DFT results

Compound, Space group, Case, Theory, Remark, Result
Al2InScN4, "C2/m, monoclinic", -, LDA, doubtful: it includes the strain energy of another functional's geometry, enthalpy of formation -1.3 eV per atom
B2Cl3I3, "P-6, hexagonal", under 0.5 GPa pressure, DD-PBE0, -, computed Eg (direct) 5.247 eV
Bi2CdCaK2, "P-4m2, tetragonal", in the K2CaCdSb2 lattice, r2SCAN, -, mean nearest-neighbour distance 3.267 Å; average distance from the Bi site to its 4 nearest neighbors 3.106 Å
Pb5S2Se3, "I4/mmm, tetragonal", -, MACE-MPA-0 (machine-learned potential), -, enthalpy of formation -0.6 eV per atom